Calculated properties

compound, symmetry, case, functional, result
InGaSeTe, R3m, "under biaxial strain of +1.5% in the (0001) plane, other dimensions fixed", PBE+D3(BJ), average nearest-neighbor distance 2.655 Å; shortest bond length from Te to its first coordination sphere 2.813 Å; maximum distance from Te to its first-shell neighbors 2.813 Å
Ta6AsP5, P-62m, "uniaxial ε_[0001] = +3%, ε_⊥ = 0", GGA-PBEsol, average nearest-neighbor distance 2.546 Å; shortest bond length from P to its first coordination sphere 2.532 Å; maximum distance from P to its first-shell neighbors 2.572 Å
CdSiAs2, R3m, "under biaxial strain of +2.4% in the (0001) plane, other dimensions fixed", GGA-PBEsol, average nearest-neighbor distance 2.440 Å; shortest bond length from As to its first coordination sphere 2.308 Å; maximum distance from As to its first-shell neighbors 2.694 Å
AuAgSn3, C2, +1.2% shear strain between [001] and [010], GGA-PBEsol, average nearest-neighbor distance 2.763 Å; shortest bond length from Ag to its first coordination sphere 2.777 Å; maximum distance from Ag to its first-shell neighbors 3.143 Å
MgTiO3, C2/m, "under biaxial strain of +4.5% in the (001) plane, other dimensions fixed", GGA-PBEsol, average nearest-neighbor distance 1.930 Å; shortest bond length from O to its first coordination sphere 1.778 Å; maximum distance from O to its first-shell neighbors 2.548 Å
BaAg2Pb, R-3m, "uniaxial ε_[0001] = -3%, ε_⊥ = 0", GGA-PBEsol, average nearest-neighbor distance 2.998 Å; shortest bond length from Ba to its first coordination sphere 3.281 Å; maximum distance from Ba to its first-shell neighbors 3.895 Å
ScIr, Pm-3m, using the LuIr cell parameters, r²SCAN, average nearest-neighbor distance 2.895 Å; average nearest-neighbor distance at the 8-coordinate Sc site 2.895 Å
BaTi2SnO6, P4/mmm, on the lattice of SrTi2SnO6, r²SCAN, average nearest-neighbor distance 2.111 Å; average nearest-neighbor distance at the 12-coordinate Ba site 2.791 Å